Calculated properties

[r2SCAN+rVV10 shifted to the HSE06 gap] ZrS2I2 [P-1, No. 2]: computed blueshift of the absorption onset from the bandgap = 0.07 eV, optical absorption edge at 10 μm⁻¹ (direct transitions only) = 2.57 eV, direct absorption coefficient at 589 nm = 0.87 per μm, limiting efficiency of a 0.5-micrometre-thick solar cell based on the direct absorption spectrum = 18.7 %
[r2SCAN shifted to the HSE06 gap] Ba5Zr2N6 [P-1]: computed blueshift of the absorption onset from the bandgap = 0.29 eV, optical absorption edge at 10 μm⁻¹ (direct transitions only) = 3.09 eV, direct absorption coefficient at 589 nm = 0.00 per μm, limiting efficiency of a 0.5-micrometre-thick solar cell based on the direct absorption spectrum = 8.7 %
[r2SCAN shifted to the HSE06 gap] SrCuSbS3 [P21/m]: computed blueshift of the absorption onset from the bandgap = 0.57 eV, optical absorption edge at 10 μm⁻¹ (direct transitions only) = 2.92 eV, direct absorption coefficient at 589 nm = 0.52 per μm, limiting efficiency of a 0.5-micrometre-thick solar cell based on the direct absorption spectrum = 14.5 %
[r2SCAN shifted to the HSE06 gap] Rb3LiOsO4 [C2/c, No. 15]: computed blueshift of the absorption onset from the bandgap = 0.09 eV, optical absorption edge at 10 μm⁻¹ (direct transitions only) = 4.50 eV, direct absorption coefficient at 589 nm = 0.00 per μm, limiting efficiency of a 0.5-micrometre-thick solar cell based on the direct absorption spectrum = 5.1 %
[r2SCAN+rVV10 shifted to the HSE06 gap] InSb2Se4Br [C2/m, No. 12]: computed blueshift of the absorption onset from the bandgap = 0.11 eV, optical absorption edge at 10 μm⁻¹ (direct transitions only) = 2.19 eV, direct absorption coefficient at 589 nm = 7.6 per μm, limiting efficiency of a 0.5-micrometre-thick solar cell based on the direct absorption spectrum = 26.3 %
[r2SCAN shifted to the HSE06 gap] Sr8Cr3N8 [C2/m, No. 12]: computed blueshift of the absorption onset from the bandgap = 0.07 eV, optical absorption edge at 10 μm⁻¹ (direct transitions only) = 0.68 eV, direct absorption coefficient at 589 nm = 12 per μm, limiting efficiency of a 0.5-micrometre-thick solar cell based on the direct absorption spectrum = 13.0 %
[r2SCAN+rVV10 shifted to the HSE06 gap] K3PmY2Te6 [C2/m] (remark: 4f levels left out): computed blueshift of the absorption onset from the bandgap = 0.92 eV, optical absorption edge at 10 μm⁻¹ (direct transitions only) = 2.93 eV, direct absorption coefficient at 589 nm = 0.00 per μm, limiting efficiency of a 0.5-micrometre-thick solar cell based on the direct absorption spectrum = 4.2 %
[r2SCAN+rVV10 shifted to the HSE06 gap] Rb2Ca2US6 [C2/m, No. 12]: computed blueshift of the absorption onset from the bandgap = 0.40 eV, optical absorption edge at 10 μm⁻¹ (direct transitions only) = 3.01 eV, direct absorption coefficient at 589 nm = 0.00 per μm, limiting efficiency of a 0.5-micrometre-thick solar cell based on the direct absorption spectrum = 7.2 %
[r2SCAN shifted to the HSE06 gap + spin-orbit coupling] Fr2PtPo2 [Immm]: computed blueshift of the absorption onset from the bandgap = 0.41 eV, optical absorption edge at 10 μm⁻¹ (direct transitions only) = 1.70 eV, direct absorption coefficient at 589 nm = 19 per μm, limiting efficiency of a 0.5-micrometre-thick solar cell based on the direct absorption spectrum = 20.7 %
[r2SCAN+rVV10 shifted to the HSE06 gap] SrSn4Se6 [P1, No. 1]: computed blueshift of the absorption onset from the bandgap = 0.29 eV, optical absorption edge at 10 μm⁻¹ (direct transitions only) = 2.04 eV, direct absorption coefficient at 589 nm = 13 per μm, limiting efficiency of a 0.5-micrometre-thick solar cell based on the direct absorption spectrum = 23.1 %
[r2SCAN+rVV10 shifted to the HSE06 gap] LiScTeSe [P3m1, No. 156]: computed blueshift of the absorption onset from the bandgap = 0.55 eV, optical absorption edge at 10 μm⁻¹ (direct transitions only) = 2.46 eV, direct absorption coefficient at 589 nm = 0.00 per μm, limiting efficiency of a 0.5-micrometre-thick solar cell based on the direct absorption spectrum = 10.9 %
[r2SCAN+U shifted to the HSE06 gap] Na3CoO4 [Fmm2, No. 42]: computed blueshift of the absorption onset from the bandgap = 0.23 eV, optical absorption edge at 10 μm⁻¹ (direct transitions only) = 2.59 eV, direct absorption coefficient at 589 nm = 0.00 per μm, limiting efficiency of a 0.5-micrometre-thick solar cell based on the direct absorption spectrum = 12.7 %
[r2SCAN+rVV10 shifted to the HSE06 gap] Tl4Nd3DyS8 [R-3m] (remark: 4f levels left out): computed blueshift of the absorption onset from the bandgap = 0.92 eV, optical absorption edge at 10 μm⁻¹ (direct transitions only) = 3.79 eV, direct absorption coefficient at 589 nm = 0.00 per μm, limiting efficiency of a 0.5-micrometre-thick solar cell based on the direct absorption spectrum = 3.6 %
[r2SCAN shifted to the HSE06 gap] YAgSe2 [Cm, No. 8]: computed blueshift of the absorption onset from the bandgap = 1.01 eV, optical absorption edge at 10 μm⁻¹ (direct transitions only) = 3.01 eV, direct absorption coefficient at 589 nm = 0.00 per μm, limiting efficiency of a 0.5-micrometre-thick solar cell based on the direct absorption spectrum = 6.5 %
[r2SCAN+rVV10 shifted to the HSE06 gap] KNaZnTe2 [C2/c, No. 15]: computed blueshift of the absorption onset from the bandgap = 0.15 eV, optical absorption edge at 10 μm⁻¹ (direct transitions only) = 3.31 eV, direct absorption coefficient at 589 nm = 0.00 per μm, limiting efficiency of a 0.5-micrometre-thick solar cell based on the direct absorption spectrum = 7.1 %
[r2SCAN shifted to the HSE06 gap] Ag2ZnO4 [I4_1/a, No. 88]: computed blueshift of the absorption onset from the bandgap = 0.09 eV, optical absorption edge at 10 μm⁻¹ (direct transitions only) = 2.47 eV, direct absorption coefficient at 589 nm = 0.00 per μm, limiting efficiency of a 0.5-micrometre-thick solar cell based on the direct absorption spectrum = 16.3 %